Simulation summary

oxidative addition RhCl(CO)(g) + H₂O(g) → RhH(OH)Cl(CO)(g) by r2SCAN-D4//ωB97X-D3(BJ) (remark: the same calculation in ωB97M-V missed its lab check on activation energies) -> enthalpy of activation at 298 K (triplet pathway, from separated reactants) 107.3 kJ mol⁻¹